DFT (r2SCAN) run on amorphous-phase Ga2O3, Ga atom (neighbours O at 1.89, 1.93, 1.94 and 1.99 Å; H at 1.62 Å; nearest metal Ga at 2.78 Å; 1.62 Å from the defect) at an O vacancy holding one H (charge 0; as H on metal; the missing O was bonded to 3 Ga; nearest metals Ga at 1.8 Å, Ga at 2.0 Å, Ga at 2.2 Å, Ga at 3.2 Å and Ga at 3.3 Å) (remark: a learned potential made the glass; this form is never the stable one in HSE06) finished: net s spin on the atom (in its PAW sphere) = 0.023 electrons, net p spin on the atom (in its PAW sphere) = 0.024 electrons, net d spin on the atom (in its PAW sphere) = 0.004 electrons
DFT (r2SCAN) run on amorphous Ga-Zn oxide (Ga:Zn = 2:1), Ga atom (neighbours O at 1.83, 1.86 and 1.87 Å; nearest metal Zn at 2.77 Å; 1.63 Å from the defect) with the most spin in its sphere at an O vacancy (charge +1; the missing O was bonded to 3 Ga; nearest metals Ga at 1.6 Å, Ga at 1.9 Å, Ga at 2.2 Å, Zn at 3.4 Å and Ga at 3.5 Å) (remark: a learned potential made the glass; this form is never the stable one in HSE06) finished: net s spin on the atom (in its PAW sphere) = 0.068 electrons, net p spin on the atom (in its PAW sphere) = 0.089 electrons, net d spin on the atom (in its PAW sphere) = 0.008 electrons
LAK on r²SCAN geometries run on amorphous mixed oxide of indium, gallium and zinc in the atomic proportions 1:2:1, O atom (neighbours Ga at 1.81 Å (which has 3 O), Zn at 1.98 Å (4 O), In at 2.12 Å (5 O); 2.99 Å from the defect) at an O vacancy (charge +1; the missing O was bonded to 1 In, 2 Ga and 1 Zn; nearest metals Ga at 1.8 Å, In at 1.9 Å, Ga at 2.1 Å, Zn at 2.5 Å and Zn at 3.5 Å) (remark: a learned potential made the glass; this form is never the stable one in HSE06) finished: net s spin on the atom (in its PAW sphere) = 0.004 electrons, net p spin on the atom (in its PAW sphere) = 0.069 electrons
LAK on r²SCAN geometries run on low-density amorphous InGaZnO4 (4.75 g/cm³), Zn atom (neighbours O at 1.92, 1.92, 1.99 and 2.08 Å; nearest metal Ga at 3.04 Å; 3.24 Å from the defect) at interstitial H (charge 0; as H on metal; nearest metals Zn at 1.6 Å, In at 2.1 Å, Zn at 3.2 Å, In at 3.5 Å and Ga at 3.6 Å) (remark: a learned potential made the glass; the structure isn't a minimum in HSE06; this form is never the stable one in HSE06) finished: net s spin on the atom (in its PAW sphere) = -0.002 electrons, net p spin on the atom (in its PAW sphere) = -0.003 electrons, net d spin on the atom (in its PAW sphere) = 0.013 electrons